Q: What does r2SCAN give for WSi3C4 (P3m1, No. 156) ((0001) biaxial strain, ε = +2.25%)?
A: The density of states within about 0.4 eV of the Fermi level is 0.176 states/eV per atom and the mean in-plane stress, positive in tension is 10.98 GPa.

Task: estimate the PBE+D3(BJ)-ATM result for SiC (I-4m2, No. 119) ((001) biaxial strain, ε = +1%).
Answer: density of states within about 0.2 eV of the Fermi level 0.232 states/eV per atom and mean in-plane stress, positive in tension 2.102 GPa

Task: estimate the r2SCAN result for ordered Ta0.5Nb0.5N (Ama2, No. 40) (remark: doubtful: it includes the strain energy of another functional's geometry).
Answer: energy relative to the P-6m2 order with 25% unlike pairs 0.460 meV/atom

Task: estimate the PET-OMat-S (machine-learned potential) result for Mn2Fe3Pt3 (Pmm2, No. 25).
Answer: shear modulus (Hill average) 108.5 GPa, Young's modulus (Hill average) 285.7 GPa, Poisson's ratio (Hill average) 0.317, longitudinal speed of sound in a polycrystal 5.302 km/s, transverse speed of sound in a polycrystal 2.746 km/s and elastic Debye temperature 394.9 K